r2SCAN with spin–orbit coupling run on Ba₂SrTe₃ (No. 164) finished: undoped conductivity over relaxation time (a, 900 K) = 0.00022 ×10¹⁸ per Ω m s, undoped conductivity over relaxation time (c, 900 K) = 0.00021 ×10¹⁸ per Ω m s